First-principles data

According to r2SCAN, against HSE06's band edges, an aluminum-for-zirconium substitution in N₃TaZr (space group No. 62) has a defect's donor level, below the conduction-band bottom of 0.26 eV, a defect's acceptor level, above the valence-band top of 0.21 eV and a defect's deepest level, from the nearer band edge of 0.21 eV.

According to r2SCAN, against HSE06's band edges, Sn on P's site in CdZnSi2P4 (space group I-4) has a defect's donor level, below the conduction-band bottom of 1.45 eV, a defect's acceptor level, above the valence-band top of 1.28 eV and a defect's deepest level, from the nearer band edge of 0.85 eV.